Calculated properties

orthorhombic Ba6SrCa2Zn3 (space group Cmm2, No. 35), biaxial ε∥ = -1.5%, (001) plane by mBEEF -> N(E) within ~0.4 eV of EF 1.125 states/eV per atom
trigonal Ti3Ta3Al2C4 (space group P3m1, No. 156) by GAM -> N(E) within ~0.4 eV of EF 0.299 states/eV per atom